plasma-free ALD of Rh metal on Rh(211) with the Rh(I) precursor CpRh(CO)2 and CH₃OH, doses: 10 Pa for 2 s then 100 Pa for 10 s, with 5 s purges by a mean-field microkinetic model on rev-vdW-DF2 (worse than guessing on published processes) (remark: this model missed its lab check; every site acts as a step edge in the model; the precursor already loosens a ligand as it lands; the model has no sink for the precursor's carbon, so any that stays limits growth; no growth of Rh, with solid C favoured; that may be false, as this functional puts deposition too far uphill) => net growth per cycle (GPC) of Rh at 400 °C 0.034 atoms/nm²